Computed values

According to PBE, CaAl2ZrO6 (space group Imm2) has a theoretical Eg of 3.69 eV.